Rh(MeCp)(chd) adsorbed on Rh(211) precovered with 7.9 O per nm², 1.78 nm² cell, chd: 1,3-cyclohexadiene
functional: rev-vdW-DF2
remark: the layer rearranges into a higher form than its reference, and a lower one may exist; an adsorbate's ring lies on the surface, and has nearly left its metal
d<sub>min</sub>(Rh_ads-Rh_surf): 2.63 angstrom
d<sub>min</sub>(C–Rh), adsorbate C to surface Rh: 2.08 angstrom
r<sub>max</sub>(C–C), adsorbate-internal bonds: 1.54 angstrom
r<sub>max</sub>(Rh–C), adsorbate-internal bonds: 2.25 angstrom